Compound; Case; Functional; Remark; Exit energy of the reflected Xe [eV]; Scattered Xe energy normalized to its incident energy [%]
rearranged form of amorphous SiO2 with F; one impact of a neutral 25 eV Xe atom, incident along the normal, aimed at a point 0.1 Å from the highest Si atom, on a line that passes 0.89 Å from F 0.8 Å above the top and 0.10 Å from Si 0.4 Å below the top, slab at 0 K; r2SCAN molecular dynamics; "not checked against measurements; the total energy wasn't well conserved; one trajectory, not a mean; a learned potential made the glass"; 0.53; 2.1